Simulation summary

Crystal; Case; Method; Remark; Result
ionizing collision of an electron with a free SbHCl molecule producing SbH + Cl⁺ + 2e; -; CCSD(T)//ωB97X-D3(BJ); not checked against measurements; 0 K thermochemical threshold energy 15.95 eV
Si(100)-(2×1), with one OH and one H on each dimer, and every OH on the same side of the row; "N atom (in C8H25N4Zr; bonded to 2 C and Zr; one of 3 alike) of reacted Zr(NMe2)4 (turned into C8H25N4Zr (with H from the slab, on O)), coverage 0.85 per nm²"; r²SCAN on r²SCAN+rVV10 geometries; other products may be lower; "ground-state partial charge on N from Bader analysis -1.31 e; atoms-in-molecules (AIM) charge on N with the core vacancy present and its charge counted -1.21 e; number of electrons gained by the adsorbate on core-hole formation from Bader analysis, which overestimates the charge transfer 0.14; initial-state N 1s CLS range over like atoms (max − min) 0.25 eV"